Formula, Space group, Case, Method, Mean outward shift of the defect site's first shell of neighbours [Å], Largest shift of a host atom [Å]
ordered W₀.₅Mo₀.₅SSe, "P1, No. 1", "neutral vacancy on the Se sublattice (V_Se) (site 2 of 4), 24-site supercell", r²SCAN+D3(BJ), -0.054, 0.070
NbSiC2, P63mc, "neutral Nb vacancy, 32-atom cell", DFT-LDA, 0.093, 0.099
CdNiO₂, "R-3m, No. 166", "neutral antisite Cd on the Ni sublattice (Cd_Ni), 28-site supercell", GGA-PBEsol, 0.165, 0.165
TaNbC2, Pmm2, "neutral Nb vacancy, 32-atom cell", GGA-PBEsol, 0.187, 0.214
ordered Ga₀.₅Al₁.₅NAs, "R3m, No. 160", "neutral antisite Al on the Ga sublattice (Al_Ga), 32-site supercell", GGA-PBEsol, -0.019, 0.032
WSSe, P-6m2, "neutral Se-on-S antisite, 24-atom cell", PBE+D3(BJ), 0.025, 0.026
Li₃As, "P6/mmm, No. 191", "neutral vacancy on the Li sublattice (V_Li) (2-fold site), 32-site supercell", GGA-PBE, -0.044, 0.044
ZrNbN₂, "P3m1, No. 156", "neutral antisite Nb on the Zr sublattice (Nb_Zr), 36-site supercell", GGA-PBEsol, -0.031, 0.034
GaAl5P6, P1, "neutral P vacancy (site 3 of 6), 48-atom cell", GGA-PBEsol, -0.233, 0.346
ordered Hf₀.₅Zr₀.₅W₀.₅Mo₁.₅, "R3m, No. 160", "neutral antisite Mo on the Hf sublattice (Mo_Hf), 24-site supercell", GGA-PBEsol, -0.014, 0.020
Zn₆S₄SeTe, "P3m1, No. 156", "neutral antisite Te on the Zn sublattice (Te_Zn) (site 4 of 6), 36-site supercell", GGA-PBEsol, 0.340, 0.444
Pt3Ni5Si8, Pm, "neutral Si vacancy (site 1 of 8), 32-atom cell", GGA-PBE, 0.026, 0.153
Ga₅AlN₆, "Cm, No. 8", "neutral vacancy on the N sublattice (V_N) (site 2 of 6), 24-site supercell", GGA-PBE, -0.059, 0.063
InGaZnO₄, "Imma, No. 74", "neutral antisite In on the Ga sublattice (In_Ga), 28-site supercell", r²SCAN, 0.128, 0.165
ordered Mg₀.₅Zn₀.₅, "P6₃/mmc, No. 194", "neutral antisite Zn on the Mg sublattice (Zn_Mg) (6-fold site), 36-site supercell", GGA-PBEsol, -0.080, 0.083
diamond cubic Si, Fd-3m, "neutral Si vacancy, 32-atom cell", GGA-PBEsol, -0.171, 0.171
spinel CdIn₂O₄, "Fd-3m, No. 227", "neutral vacancy on the Cd sublattice (V_Cd), 28-site supercell", GGA-PBE, 0.124, 0.132
ordered Sn₀.₅Ge₀.₅Se₀.₅Te₀.₅, "R3m, No. 160", "neutral vacancy on the Se sublattice (V_Se), 28-site supercell", r²SCAN, -0.101, 0.179
D022 NbPd₃, "I4/mmm, No. 139", "neutral vacancy on the Pd sublattice (V_Pd) (site 1 of 2), 36-site supercell", GGA-PBEsol, -0.041, 0.045
HfMoAs₂, "Imm2, No. 44", "neutral vacancy on the As sublattice (V_As) (next to 4 Hf and 2 Mo), 36-site supercell", GGA-PBEsol, -0.033, 0.074
RuAl2, P4/mmm, "neutral Al vacancy, 24-atom cell", GGA-PBEsol, -0.050, 0.126
ordered W₀.₈Mo₀.₂N, "P-6m2, No. 187", "neutral vacancy on the W sublattice (V_W) (site 1 of 2), 40-site supercell", GGA-PBE, 0.010, 0.183
TiPt₈, "I4/mmm, No. 139", "neutral vacancy on the Pt sublattice (V_Pt) (next to 11 Pt and 1 Ti), 27-site supercell", GGA-PBE, -0.051, 0.076
In4GaP5, Cm, "neutral In-on-P antisite (site 1 of 5), 30-atom cell", r²SCAN, 0.172, 0.236